FeB-type hafnium monoboride (Pnma) by r²SCAN => elastic Debye temperature 532.2 K
Hf2ScN (P63/mmc), -1.2% uniaxial strain along [11-20] by GGA-PBEsol => lowest optical phonon at the zone centre (negative if imaginary) 36.58 cm⁻¹
KInSe (Cmcm) by r²SCAN => bulk modulus 27 GPa
AcHgO6I (P312), -1.5% biaxial strain in the (0001) plane by SCAN+rVV10 => volume 15.3 Å³/atom
LaAt$_{3}$ (Cmcm) by HSE06+D3(BJ) => volume 39.3 Å³/atom
La$_{2}$CoGe (R3m) by PET-OMat-S (machine-learned potential) (remark: without LO-TO splitting) => highest zone-center phonon frequency 237 cm-1
VGe$_{3}$S$_{8}$ (Immm) by GGA-PBEsol (remark: not the ground state; doubtful) => density of states within about 0.4 eV of the Fermi level 0.371 states/eV per atom, highest zone-centre vibration of the computed cell 398.7 cm⁻¹
BaPt$_{3}$ (R$\bar{3}$m) by vdW-DF-cx => density of states within about 0.2 eV of the Fermi level 0.543 states/eV per atom